Within r2SCAN+rVV10, the (001) face of C<sub>24</sub>H<sub>24</sub>Cl<sub>6</sub>Cu<sub>2</sub>N<sub>4</sub>O<sub>8</sub> [P-1, #2] (outermost layer Cl (out of CCl), subsurface Cl, C, 2 H, Cl (out of CCl), H, C (out of CH), OH, C, CuO<sub>2</sub>H<sub>2</sub> (out of CuO<sub>2</sub>H<sub>3</sub>) and O, from the bulk band edges) is found to have an ionization potential of 6.09 eV.
A random alloy of LaV0.25Rh0.75O3 [Pnma] was studied in HSE06 hybrid DFT, where its computed band gap equals 1.68 eV.
A substitutionally disordered alloy of Pb<sub>x</sub>Ca<sub>1−x</sub>S (x = 0.491) [Fm-3m, #225] was studied in HSE06 hybrid DFT, where its computed band gap equals 2.38 eV.
A Ca<sub>i</sub> center in Ca<sub>3</sub>Al<sub>2</sub>O<sub>6</sub> [I4/mmm, #139] (in the growth environment that most promotes this defect) was studied in r2SCAN with HSE06 band edges (remark: further charges may be stable), where its formation energy with Fermi level in mid gap equals 2.74 eV.
Within r2SCAN meta-GGA, the (103) face of LuFe<sub>2</sub>Si<sub>2</sub> [I4/mmm, #139] (outermost layer Fe, subsurface Si) is found to have a moment within spheres of topmost atoms (Fe) of 2.52 μB.
Within r2SCAN with HSE06 band edges, a v<sub>Sr</sub> center in BaSr<sub>2</sub>AlO<sub>4</sub>F [I4/mcm, #140] (remark: further charges may be stable) is found to have a zero phonon line (electron capture at charge -1) of 4.49 eV, a relaxation energy (electron capture at charge -1) of 1.28 eV, a mean phonon energy (electron capture at charge -1) of 56 meV, a lower bound on the Huang Rhys factor (electron capture at charge -1) of 22.9, a classical barrier to nonradiative capture (electron capture at charge -1) of 2.00 eV and an emission peak if radiative (electron capture at charge -1) of 3.21 eV.
A P<sub>Si</sub> center in HP2-SiS<sub>2</sub> (site 4e, (x, y, z) = (0.2, 0.13, 0.66), μ limit with the lowest defect E<sub>form</sub>) was studied in r2SCAN with HSE06 band edges, where its formation energy with Fermi level at valence band top (charge +1) equals -1.27 eV, its formation energy with Fermi level at valence band top (charge 0) equals 1.17 eV and its formation energy with Fermi level at valence band top (charge -1) equals 3.77 eV.
Within HSE06 hybrid DFT, P<sub>Si</sub>–N<sub>O</sub> in ZrSiO<sub>4</sub> [I4<sub>1</sub>/amd, #141] (remark: the host may rearrange around N_O–P_Si(+3)) is found to have a transition level above valence band (+3/+2) of 0.58 eV and a transition level below conduction band (+3/+2) of 5.87 eV.
An excess electron self-trapped as a small polaron in MgBe<sub>2</sub>S<sub>3</sub> [Cc, #9] was studied in r2SCAN meta-GGA (remark: no self-trapped carrier was found), where its trapping energy equals 0.00 eV.
The (130) face of Bi<sub>3</sub>GaS<sub>6</sub> [Cmc2<sub>1</sub>, #36] (outermost layer S, subsurface BiS) was studied in r2SCAN+rVV10, where its surface energy equals 0.47 J/m2.
A P<sub>S</sub> center in monoclinic Ga<sub>2</sub>S<sub>3</sub> (Wyckoff position 4a at (0.36, 0.41, 0.12), chemical potentials most favourable to the defect) was studied in r2SCAN with HSE06 band edges, where its formation energy with Fermi level at valence band top (charge +2) equals 1.26 eV, its formation energy with Fermi level at valence band top (charge +1) equals 1.19 eV, its formation energy with Fermi level at valence band top (charge 0) equals 1.31 eV and its formation energy with Fermi level at valence band top (charge -1) equals 2.17 eV.
Magnesium incorporated on the samarium sublattice in Sm₃Au₃Bi₄ [I4̄3d] was studied in HSE06 hybrid DFT (remark: 4f levels left out), where its transition level above valence band (0/-1) equals 0.00 eV and its transition level below conduction band (0/-1) equals 0.77 eV.
Within HSE06 hybrid DFT, the (10-14) face of SrCo(SeO<sub>4</sub>)<sub>2</sub> [R-3, #148] (outermost layer O, subsurface O and O, from the bulk band edges) is found to have an ionization potential of 7.97 eV.
Within r2SCAN with HSE06 band edges, Se vacancy in CuAl3P2Se2 [P-4m2] (in the growth that favours it most) is found to have a formation energy with Fermi level at valence band top (charge +2) of 2.05 eV, a formation energy with Fermi level at valence band top (charge +1) of 2.63 eV, a formation energy with Fermi level at valence band top (charge 0) of 2.38 eV, a formation energy with Fermi level at valence band top (charge -1) of 3.51 eV and a formation energy with Fermi level at valence band top (charge -2) of 5.34 eV.
Within r2SCAN meta-GGA, the (14-50) face of CsBrF<sub>6</sub> [R-3, #148] (outermost layer 2 F (out of CsBrF<sub>6</sub>), subsurface CsBrF<sub>4</sub> (out of CsBrF<sub>6</sub>) and CsBrF<sub>6</sub>, from the bulk band edges) is found to have an electron affinity of 3.97 eV.
Within HSE06 hybrid DFT, an O<sub>i</sub> center in La<sub>3</sub>GaO<sub>6</sub> [Cmc2<sub>1</sub>, #36] is found to have a transition level above valence band (+2/0) of 0.92 eV, a transition level below conduction band (+2/0) of 4.56 eV, a transition level above valence band (0/-2) of 2.51 eV and a transition level below conduction band (0/-2) of 2.97 eV.